Calculated properties

| Crystal | Symmetry | Case | Functional | Remark | Result |
|---|---|---|---|---|---|
| GeHfO4 | P21/c, monoclinic | - | PBE | - | directional harmonic mean hole mass ⟨1/mh*⟩⁻¹ 1.862 m0; G_VRH 106.9 GPa; isotropic Young's modulus in the Voigt–Reuss–Hill (VRH) scheme 273.2 GPa; Voigt-Reuss-Hill Poisson ratio ν_VRH 0.277; longitudinal wave velocity of the polycrystalline aggregate 6.670 km s⁻¹ |
| ZrSnO3 | P4mm, tetragonal | - | r²SCAN+rVV10 | - | directional harmonic mean hole mass ⟨1/mh*⟩⁻¹ 0.536 m0 |
| Janus SnSSe | P3m1 | -0.75% biaxial strain in the (0001) plane | LDA (VWN) | doubtful | directional harmonic mean hole mass ⟨1/mh*⟩⁻¹ 0.567 m0 |
| WCd2ZnN4 | Pc, monoclinic | -1.5% (001) biaxial strain | r²SCAN | - | directional harmonic mean hole mass ⟨1/mh*⟩⁻¹ 1.305 m0; strain energy per atom 3.807 meV/atom; average in-plane stress (σxx + σyy)/2 (tensile > 0) -2.770 GPa |
| InZnScO4 | R3m, rhombohedral | - | PBE+U | - | directional harmonic mean hole mass ⟨1/mh*⟩⁻¹ 0.729 m0 |
| Ti2CaBaO6 | P4/mmm, tetragonal | P = 12 GPa | r²SCAN | doubtful | directional harmonic mean hole mass ⟨1/mh*⟩⁻¹ 1.166 m0 |
| Sn3GeSi2N8 | Pm, monoclinic | ε_[001] = -1%, uniaxial | PBE | doubtful | directional harmonic mean hole mass ⟨1/mh*⟩⁻¹ 3.358 m0 |
| YInGa2O6 | P-3m1 | - | PBE | - | directional harmonic mean hole mass ⟨1/mh*⟩⁻¹ 2.031 m0 |
| rhodium(III) fluoride | R-3c, rhombohedral | - | PBE | - | directional harmonic mean hole mass ⟨1/mh*⟩⁻¹ 2.704 m0 |
| lithium zinc phosphide | F-43m, cubic | -2% (001) biaxial strain | PBE | - | directional harmonic mean hole mass ⟨1/mh*⟩⁻¹ 0.223 m0 |
| PtHfS4 | P2/m, monoclinic | ε_[100] = +3%, uniaxial | optB88-vdW | - | directional harmonic mean hole mass ⟨1/mh*⟩⁻¹ 0.626 m0 |
| clinoenstatite (magnesium metasilicate) | P21/c, monoclinic | applied [010]–[001] shear of +1.12% | PBE | doubtful | directional harmonic mean hole mass ⟨1/mh*⟩⁻¹ 6.902 m0 |
| AlScTa2O8 | P2 | +3% uniaxial strain along [001] | PBEsol | - | directional harmonic mean hole mass ⟨1/mh*⟩⁻¹ 1.918 m0; strain energy per atom 7.529 meV/atom; uniaxial tensile stress (negative in compression) 7.731 GPa |
| ordered Ge0.5Si0.5O2 | Cmmm, orthorhombic | - | SCAN | - | directional harmonic mean hole mass ⟨1/mh*⟩⁻¹ 1.287 m0 |
| In2GaP3 | Cc | - | LDA | - | directional harmonic mean hole mass ⟨1/mh*⟩⁻¹ 0.154 m0; E − E(Imm2 ordering) -3.155 meV/atom |
| ZrSnSr2O6 | Amm2, orthorhombic | - | PBE | doubtful | directional harmonic mean hole mass ⟨1/mh*⟩⁻¹ 1.387 m0 |
| potassium chlorostannate | P21/c, monoclinic | +0.8% (010) biaxial strain | r²SCAN | doubtful | directional harmonic mean hole mass ⟨1/mh*⟩⁻¹ 2.762 m0 |
| PbGeO2 | Cm, monoclinic | P = 2 GPa | LDA | - | directional harmonic mean hole mass ⟨1/mh*⟩⁻¹ 2.577 m0 |
| ZrAl2BaO6 | R32, rhombohedral | - | PBEsol | - | directional harmonic mean hole mass ⟨1/mh*⟩⁻¹ 1.024 m0 |
| Li8Se3O | Pm-3m | - | revPBE | doubtful | directional harmonic mean hole mass ⟨1/mh*⟩⁻¹ 0.902 m0 |
| ordered In0.8Al0.2P | Imm2, orthorhombic | -0.8% (100) biaxial strain | PBE | - | directional harmonic mean hole mass ⟨1/mh*⟩⁻¹ 0.174 m0; strain energy per atom 1.432 meV/atom; average in-plane stress (σxx + σyy)/2 (tensile > 0) -1.048 GPa |
| PbSrF4 | R-3m, rhombohedral | -1% (0001) biaxial strain | PBE | - | directional harmonic mean hole mass ⟨1/mh*⟩⁻¹ 5.023 m0; strain energy per atom 1.353 meV/atom; average in-plane stress (σxx + σyy)/2 (tensile > 0) -0.984 GPa |
| SnTiSr2O6 | P4/mmm, tetragonal | - | LAK | doubtful | directional harmonic mean hole mass ⟨1/mh*⟩⁻¹ 1.131 m0 |
| InAlO3 | R32 | -0.8% biaxial strain in the (11-20) plane | PBEsol | doubtful | directional harmonic mean hole mass ⟨1/mh*⟩⁻¹ 1.259 m0 |
| Nb2O5 | I4/mmm | - | PBEsol | doubtful | directional harmonic mean hole mass ⟨1/mh*⟩⁻¹ 1.421 m0 |
| α-trisilicon tetranitride | - | ε_[1-100] = +0.5%, uniaxial | GFN1-xTB (tight binding) | doubtful | directional harmonic mean hole mass ⟨1/mh*⟩⁻¹ 2.382 m0 |
| ordered W0.5Mo0.5Se2 | P-3m1, trigonal | P = 3 GPa | rev-vdW-DF2 | - | directional harmonic mean hole mass ⟨1/mh*⟩⁻¹ 0.873 m0 |
| ordered GeS0.5Se0.5 | - | two-dimensional crystal, under an in-plane biaxial strain of +2% | WC | - | directional harmonic mean hole mass ⟨1/mh*⟩⁻¹ 0.247 m0; strain energy per atom 5.988 meV/atom; average in-plane stress (tensile positive) 1.221 N/m |
| ordered Sn0.5Si0.5C | P3m1, trigonal | - | r²SCAN | - | directional harmonic mean hole mass ⟨1/mh*⟩⁻¹ 0.504 m0; G_VRH 124.9 GPa; isotropic Young's modulus in the Voigt–Reuss–Hill (VRH) scheme 302.0 GPa; second-order elastic constant C11 351.7 GPa; second-order elastic constant C12 91.54 GPa |
| In2GaBN4 | Pm, monoclinic | - | PBE | - | directional harmonic mean hole mass ⟨1/mh*⟩⁻¹ 0.279 m0 |
| ordered K0.8Na0.2Cl | C2/m, monoclinic | - | vdW-DF-cx | - | directional harmonic mean hole mass ⟨1/mh*⟩⁻¹ 1.775 m0 |
| lead zirconate titanate 50/50 | Pmm2, orthorhombic | - | LDA | doubtful | directional harmonic mean hole mass ⟨1/mh*⟩⁻¹ 0.493 m0 |